wurtzite AlN, N_i-Ge_Al pair, charge -1, spin 1/2, about Cs symmetry, nucleus: N with 3 Al at 1.87 to 1.89 Å and 1 Ge at 1.96 Å, 1.96 Å from the atom with the most spin, mean of 2 alike
functional: r2SCAN on HSE06 geometries
remark: this charge is never the stable one
¹⁴N quadrupole coupling constant e²qQ/h: 1.38 MHz
integrated spin magnetization in the atom's Voronoi volume: 0.130 electrons